Sr2ZrTiO6 (P21/c, #14); r²SCAN; crystal density: 5.28 g/cm³; energy above the convex hull of competing phases: 13 meV/atom; cohesion energy: 6.61 eV/atom
CaB3O5F (P21, #4); r²SCAN; crystal density: 2.53 g/cm³; energy above the convex hull of competing phases: 97 meV/atom; cohesion energy: 6.44 eV/atom
Li4CdP2 (P3m1, #156); r²SCAN+rVV10; crystal density: 2.87 g/cm³; cohesion energy: 2.74 eV/atom
LiPdH2 (P4/mmm, #123); r²SCAN; crystal density: 5.41 g/cm³; cohesion energy: 2.97 eV/atom; D(E_F): 0.108 per eV per atom